| Compound | Space group | Case | Theory | Calculated direct gap E$_g$,dir [eV] |
|---|---|---|---|---|
| C7H4BrNS | #4 | - | LDA | 2.562 |
| TaLaSrBaO$_6$ | Cm, no. 8 | -3% uniaxial strain along [001] | sX-LDA | 5.041 |